hexagonal lanthanum sesquioxide (space group P-3m1), vacancy–Y defect pair (V_O–Y_La), charge -1, spin 1/2, on the O site with 6 La at a mean 2.73 Å, about C1 symmetry, nucleus: La with 7 O at 2.36 to 2.84 Å, with the most spin by HSE06 hybrid DFT (remark: this charge is never the stable one; the defect's images may have set the spin's place; the isotropic part lacks core polarization) → isotropic ¹³⁹La hyperfine coupling a -8.53 MHz, axial ¹³⁹La hyperfine coupling b (A∥ = a + 2b) 4.64 MHz